First-principles data

## SrAl$_{2}$O(BO$_{3}$)$_{2}$ (R-3c, No. 167)
DFT (r2SCAN) results
C$_{11}$: 195 GPa
C$_{12}$: 64.8 GPa
C$_{13}$: 69.4 GPa
C$_{33}$: 143 GPa
C$_{44}$: 16.5 GPa
C$_{14}$: -10.0 GPa